## β-Ga2O3 in No. 12, O(i)-Hf(Ga) pair, charge -1, on the Ga site with 6 O at 1.94 to 2.07 Å, atom: O with 2 Ga at 1.91 to 1.92 Å, 1 Hf at 2.04 Å and 4 O at 2.28 to 2.47 Å, part of the defect
PBEsol ΔSCF on r2SCAN geometries results
remark: such values missed their lab check
O 1s core-level shift with respect to the site-averaged pristine bulk value: -2.06 eV

## amorphous HfO2 on amorphous InGaZnO4, O atom (bonded to 3 Hf at 2.06 to 2.12 Å; 3.3 Å from the defect's centre; 1.8 Å into the amorphous HfO2 from the interface) at interstitial O (charge -2; 1.1 Å into the amorphous InGaZnO4 from the interface) in a stack
PBEsol ΔSCF on HSE06 geometries results
remark: atoms' shifts narrowly missed their lab check; one small model of the interface; includes a wider rearrangement of the stack; atoms move off their sites
ΔE_B(O 1s) relative to the same atom in the defect-free system: -0.36 eV
initial-state O 1s binding energy shift relative to the same atom in the defect-free structure: -0.42 eV
final-state contribution to the O 1s core-level shift relative to the same atom without the defect: 0.06 eV

## Ti3AlC(001)/a-HfO2/Ti3AlC(001) stack, O atom (bonded to 1 Ti at 2.04 Å and 2 Hf at 2.04 to 2.08 Å; 2.4 Å from the defect's centre; 2.2 Å into the amorphous HfO2 from the electrode's outer plane) at interstitial H (0.9 Å outside the electrode's outer plane) in a stack
r2SCAN ΔSCF results
remark: atoms' shifts narrowly missed their lab check; one small model of the interface; the stack's own moments are left out
ΔE_B(O 1s) relative to the same atom in the defect-free system: -0.18 eV

## amorphous Al2O3 sandwiched between two Pt(111) electrodes, O atom (bonded to 3 Al at 1.83 to 1.91 Å; 4.1 Å into the amorphous Al2O3 from the electrode's outer plane) in a stack
PBEsol ΔSCF on r2SCAN geometries results
remark: atoms' shifts narrowly missed their lab check; one small model of the interface; the shift's zero is unsure by a few tenths of an eV
core-level shift (CLS) of O 1s from its mean binding energy in amorphous Al2O3 between 3 and 5.5 Å from the metal: -0.60 eV
initial-state component of the O 1s BE shift (vs. mean BE 3–5.5 Å from the metal in a-Al2O3): -0.46 eV
final-state screening component of the O 1s XPS shift relative to the mean line 3–5.5 Å into the amorphous Al2O3 from the metal: -0.14 eV

## amorphous ZrO2 on amorphous Al2O3, O atom (bonded to 3 Zr at 2.02 to 2.15 Å; 2.8 Å from the defect's centre; 4.3 Å into the amorphous ZrO2 from the interface) at an O vacancy (charge +2; 5.6 Å into the amorphous ZrO2 from the interface) in a stack
r2SCAN ΔSCF on HSE06 geometries results
remark: atoms' shifts narrowly missed their lab check; one small model of the interface; includes a wider rearrangement of the stack
ΔE_B(O 1s) relative to the same atom in the defect-free system: 0.42 eV

## HfSiO4 in I41/amd, vacancy of O next to interstitial H, charge -1, atom: O with 1 Si at 1.62 Å and 2 Hf at 2.24 to 2.32 Å, 4.1 Å from the defect
r2SCAN ΔSCF results
remark: such values missed their lab check
O 1s core-level shift relative to the perfect crystal: -0.77 eV
O 1s initial-state CLS vs. defect-free bulk: -0.68 eV
ΔE_B(O 1s) due to final-state effects (vs. the pristine host): -0.09 eV

## pristine C54 TiSi2(001), O atom (in CH3O; bonded to C, and to Ti of the surface) of reacted SiMe3(OMe) (split into C3H9Si (on Si and Ti) and CH3O (on Ti)), coverage 0.64 per nm²
RPBE ΔSCF on r2SCAN+rVV10 geometries results
remark: not checked against measurements; the thin slab distorts; the surface is metastable, as it has a lower form; other products may be lower
core-level O 1s binding-energy shift (relative to O bonded to C and Si in gaseous SiMe3(OMe), after adding the adsorbate-free surface's work function): -2.79 eV

## a-In–Ga–Zn–O with cation ratio In:Ga:Zn = 2:1:2, O atom (of a hydroxyl; neighbours Zn at 2.13 Å (which has 5 O), In at 2.21 Å (6 O), Zn at 2.21 Å (5 O); H at 0.965 Å; 0.96 Å from the defect) at interstitial H (charge -1; as a hydroxyl; nearest metals In at 2.7 Å, Zn at 2.7 Å, Zn at 2.7 Å, Ga at 2.9 Å and Zn at 3.0 Å)
LAK ΔSCF on r2SCAN geometries results
remark: a learned potential made the glass; metals trap two of the electrons, and in HSE06 such forms are almost never as stable as charge +1; includes a lasting rearrangement of the glass; without the cell's charged background, about 0.2 eV higher per unit of positive charge
O 1s chemical shift in binding energy, referenced to the average of all O sites in the defect-free film: 1.22 eV

## amorphous Al2O3 on amorphous InGaZnO4, O atom (bonded to 1 Al at 1.79 Å, 1 Ga at 1.90 Å and 1 Zn at 1.97 Å; 4.3 Å from the defect's centre; 1.8 Å into the amorphous InGaZnO4 from the interface) at an O vacancy with added 2 Cl (charge 0; 0.4 Å into the amorphous InGaZnO4 from the interface) in a stack
PBEsol ΔSCF on HSE06 geometries results
remark: atoms' shifts narrowly missed their lab check; one small model of the interface; includes a wider rearrangement of the stack
ΔE_B(O 1s) relative to the same atom in the defect-free system: 0.92 eV
initial-state O 1s binding energy shift relative to the same atom in the defect-free structure: 0.72 eV
final-state contribution to the O 1s core-level shift relative to the same atom without the defect: 0.20 eV

## α-cristobalite SiO2(101) surface with 4.9 single silanol groups per nm², O atom (in ClHO2V; bonded to V) of the adsorbed product of the step O-VOCl2* + H2O → O-VOCl(OH)* + HCl (earlier: VOCl3 binds at O-H and loses Cl as HCl), coverage 0.61 per nm²
HSE06 ΔSCF on r2SCAN+rVV10 geometries results
remark: not checked against measurements; the product may have lower forms
chemical shift ΔE_b of the oxygen 1s binding energy relative to oxygen bonded to vanadium in VOCl3 vapour: -1.26 eV

## In-Zn-O in the amorphous phase (In:Zn at. ratio 1:5), O atom (of a hydroxyl; neighbours Zn at 2.01 Å (which has 4 O), Zn at 2.14 Å (4 O), In at 2.49 Å (6 O); H at 0.976 Å; 0.98 Å from the defect) at interstitial H (charge +1; as a hydroxyl; nearest metals Zn at 2.4 Å, Zn at 2.4 Å, Zn at 2.6 Å, Zn at 2.6 Å and In at 2.7 Å)
r2SCAN ΔSCF results
remark: a learned potential made the glass; without the cell's charged background, about 0.2 eV higher per unit of positive charge
O 1s chemical shift in binding energy, referenced to the average of all O sites in the defect-free film: 1.88 eV

## In-Zn-O in the amorphous phase (In:Zn at. ratio 5:1), O atom (of a hydroxyl; neighbours In at 2.17 Å (which has 5 O), In at 2.30 Å (5 O), In at 2.36 Å (5 O); H at 0.970 Å; 0.97 Å from the defect) at two interstitial H from a split H2 (charge 0; as one H on metal and a hydroxyl; the metals nearest to either H are In at 1.8 Å, Zn at 2.3 Å, Zn at 2.4 Å, In at 2.8 Å and In at 2.8 Å)
HSE06 ΔSCF on r2SCAN geometries results
remark: a learned potential made the glass
O 1s chemical shift in binding energy, referenced to the average of all O sites in the defect-free film: 2.36 eV

## In-Zn-O in the amorphous phase (In:Zn at. ratio 2:1), O atom (neighbours In at 2.00 Å (which has 4 O), In at 2.08 Å (5 O), In at 2.11 Å (5 O)), defect-free, quenched sample 7
r2SCAN ΔSCF results
remark: not checked against measurements; a learned potential made the glass
O 1s chemical shift in binding energy, referenced to the average of all O sites in the defect-free film: 0.05 eV

## Ga-Zn-O in the amorphous phase (Ga:Zn at. ratio 1:5), O atom (neighbours Zn at 2.01 Å (which has 4 O), Zn at 2.01 Å (4 O), Zn at 2.02 Å (4 O), Zn at 2.06 Å (4 O)), defect-free, quenched sample 4
r2SCAN ΔSCF results
remark: not checked against measurements; a learned potential made the glass
O 1s chemical shift in binding energy, referenced to the average of all O sites in the defect-free film: 0.12 eV

## orthorhombic Hf0.5Zr0.5O2(100) on amorphous Al2O3, O atom (bonded to 2 Al at 1.84 to 2.14 Å, 1 Hf at 2.22 Å and 1 Zr at 2.32 Å; 2.2 Å from the defect's centre; 0.1 Å into the amorphous Al2O3 from the interface) at an O vacancy (charge +2; at the interface) in a stack
r2SCAN ΔSCF on HSE06 geometries results
remark: atoms' shifts narrowly missed their lab check; one small model of the interface; the alloy is an ordered stand-in; includes this model's interface dipole
O 1s binding-energy shift relative to the defect-free orthorhombic Hf0.5Zr0.5O2 mean line: 0.95 eV

## In-Ga-O in the amorphous phase (In:Ga at. ratio 2:1), O atom (neighbours Ga at 1.86 Å (which has 4 O), In at 2.10 Å (5 O), In at 2.14 Å (6 O)), defect-free, quenched sample 8
LAK ΔSCF on r2SCAN geometries results
remark: not checked against measurements; a learned potential made the glass
O 1s chemical shift in binding energy, referenced to the average of all O sites in the defect-free film: -0.12 eV

## a-In–Ga–Zn–O with cation ratio In:Ga:Zn = 1:3:2, O atom (neighbours Zn at 1.89 Å (which has 3 O), Zn at 1.96 Å (4 O), Zn at 2.00 Å (4 O), Zn at 2.10 Å (4 O); 2.46 Å from the defect) at an O vacancy (charge +2; the missing O was bonded to 1 In, 1 Ga and 2 Zn; nearest metals Ga at 1.9 Å, Zn at 2.3 Å, Zn at 2.3 Å, In at 2.8 Å and Zn at 3.4 Å)
r2SCAN ΔSCF results
remark: not checked against measurements; a learned potential made the glass; without the cell's charged background, about 0.2 eV higher per unit of positive charge
O 1s chemical shift in binding energy, referenced to the average of all O sites in the defect-free film: 0.00 eV

## a-In–Ga–Zn–O with cation ratio In:Ga:Zn = 2:3:1, hydroxyl's O at interstitial H (charge -1; with two electrons trapped on metals)
r2SCAN ΔSCF results
remark: a learned potential made the glass; without the cell's charged background, about 0.2 eV higher per unit of positive charge; some sites may ionize in a larger cell; some sites aren't minima in HSE06; some sites include a lasting rearrangement of the glass; most sites are probably less stable than at charge +1
mean O 1s core-level binding-energy shift over 34 sites (relative to the O mean in the defect-free film): 0.91 eV
ΔBE(O 1s) relative to the O mean in the defect-free film (min of 34 sites): -0.06 eV
O 1s BE shift vs. the defect-free film's O mean (highest of 34 sites): 2.27 eV
mean O 1s core-level binding-energy shift over the 3 sites bonded to 2 Ga (relative to the O mean in the defect-free film): 1.25 eV
average O 1s BE shift for the 6 sites with 2 In and 1 Ga nearest neighbors (vs. the O mean in the defect-free film): 1.42 eV
average O 1s BE shift for the 4 sites with 2 In and 1 Zn nearest neighbors (vs. the O mean in the defect-free film): 0.65 eV

## HfZrO4 in Pc, La on Hf's site next to a vacancy of O, polar orthorhombic phase, Hf and Zr in alternate (001) planes, charge -3, on the O site with 2 Hf at 2.04 to 2.13 Å and 1 Zr at 2.17 Å, atom: O with 2 Zr at 2.09 to 2.24 Å, 1 Hf at 2.14 Å and 1 La at 2.52 Å, 2.5 Å from the defect
HSE06 ΔSCF on r2SCAN geometries results
remark: such values missed their lab check
O 1s core-level shift relative to the same site in the perfect crystal: -0.82 eV
O 1s core-level shift with respect to the site-averaged pristine bulk value: -0.58 eV

## a-In–Ga–Zn–O with cation ratio In:Ga:Zn = 4:1:1, O atom (neighbours Ga at 1.80 Å (which has 4 O), Ga at 1.91 Å (5 O), In at 2.08 Å (5 O)), defect-free, quenched sample 6
HSE06 ΔSCF on r2SCAN geometries results
remark: not checked against measurements; a learned potential made the glass
O 1s chemical shift in binding energy, referenced to the average of all O sites in the defect-free film: 0.48 eV

## amorphous Al2O3 on SnO(001), O atom (bonded to 1 H at 0.98 Å and 2 Al at 1.78 to 1.94 Å; bonded to the added H; 1.1 Å into the amorphous Al2O3 from the interface) at a regular Sn-Al bond with added H (charge +1; 0.3 Å into the SnO from the interface) in a stack
PBEsol ΔSCF on HSE06+D3(BJ) geometries results
remark: atoms' shifts narrowly missed their lab check; one small model of the interface; the passivant doesn't stay bonded at the defect; the named bond stays whole, and another breaks
ΔE_B(O 1s) relative to the same atom in the defect-free system: 1.62 eV
initial-state O 1s binding energy shift relative to the same atom in the defect-free structure: 1.48 eV
final-state contribution to the O 1s core-level shift relative to the same atom without the defect: 0.14 eV

## underdense amorphous InGaZnO4 of density 5.24 g/cm³, O atom (of a hydroxyl; neighbours Zn at 2.03 Å (which has 4 O), Zn at 2.12 Å (5 O), In at 2.37 Å (5 O); H at 0.968 Å; 0.97 Å from the defect) at interstitial H (charge -1; as a hydroxyl; nearest metals Zn at 2.5 Å, Zn at 2.6 Å, In at 2.8 Å, Ga at 2.9 Å and Zn at 3.1 Å)
LAK ΔSCF on r2SCAN geometries results
remark: a learned potential made the glass; the structure isn't a minimum in HSE06; metals trap two of the electrons, and in HSE06 such forms are almost never as stable as charge +1; without the cell's charged background, about 0.2 eV higher per unit of positive charge
O 1s chemical shift in binding energy, referenced to the average of all O sites in the defect-free film: 1.71 eV

## m-HfO2, Ti(Hf)-C(O) pair, charge +2, on the O site with 3 Hf at 2.04 to 2.14 Å, atom: O with 1 C at 1.50 Å, 2 Hf at 2.18 to 2.19 Å and 1 Ti at 2.32 Å, 1.5 Å from the defect
HSE06 ΔSCF on r2SCAN geometries results
remark: such values missed their lab check
O 1s core-level shift relative to the same site in the perfect crystal: 1.89 eV
O 1s core-level shift with respect to the site-averaged pristine bulk value: 1.63 eV

## a-In–Ga–Zn–O with cation ratio In:Ga:Zn = 1:4:1, O atom (neighbours Ga at 1.84 Å (which has 4 O), Ga at 1.87 Å (5 O), In at 2.19 Å (5 O)), defect-free, quenched sample 4
LAK ΔSCF on r2SCAN geometries results
remark: not checked against measurements; a learned potential made the glass
O 1s chemical shift in binding energy, referenced to the average of all O sites in the defect-free film: 0.08 eV